Simulation summary

LAK on r2SCAN geometries gives an O vacancy holding one H (charge 0; as H on metal; the missing O was bonded to 3 Ga; nearest metals Ga at 1.9 Å, Ga at 1.9 Å, Ga at 2.0 Å, Ga at 3.6 Å and Zn at 3.7 Å) in amorphous Ga-Zn oxide (Ga:Zn = 5:1) (remark: not checked against measurements; a learned potential made the glass; this form is never the stable one in HSE06) an rms EPR linewidth ΔB_rms (whole pattern, In, Ga and H hyperfine structure) of 69.6 mT, an overall ESR hyperfine broadening from In, Ga and H nuclei (standard deviation σ, single dominant nucleus excluded) of 48.9 mT and a PR_spin (fraction of cell, ≈170 atoms) of 0.041.
HSE06 (partly with r2SCAN force constants) + T-matrix and Boltzmann transport gives a substitutional S atom in C (Fd-3m, cubic) (neutral charge state, defect density 1×10²⁰ cm⁻³) (remark: the same calculation in r2SCAN missed its lab check; from a small supercell, whose images affect the defect strongly; the force constants are rough) an average inverse relaxation time for phonon-defect scattering at 4 THz of 2.0 ns⁻¹, an average inverse relaxation time for phonon-defect scattering at 6 THz of 15 ns⁻¹, an average inverse relaxation time for phonon-defect scattering at 8 THz of 110 ns⁻¹, an average inverse relaxation time for phonon-defect scattering at 12 THz of 400 ns⁻¹, an average inverse relaxation time for phonon-defect scattering at 16 THz of 230 ns⁻¹ and an average inverse relaxation time for phonon-defect scattering at 24 THz of 130 ns⁻¹.
PBEsol ΔSCF on r2SCAN geometries gives the complex formed by a substitutional Zn atom and a substitutional Sn atom in diamond cubic Si (Fd-3m, cubic) (charge -2, atom: Si with 1 Zn at 2.31 Å and 3 Si at 2.33 to 2.34 Å, 2.3 Å from the defect) (remark: such values missed their lab check; one k-point can split like atoms by about 0.3 eV; the frozen core may make Si's shifts 10 to 20% too large) a Si 2p core-level shift (CLS) referenced to the ideal bulk crystal of -1.17 eV.
CCSD(T)//ωB97X-D3(BJ) predicts that the gas-phase dissociative ionization e⁻ + PhEt → CH2Ph⁺ + CH3 + 2 e⁻ (parent molecule: ethylbenzene) has a thermodynamic threshold (T = 0 K) of 10.52 eV.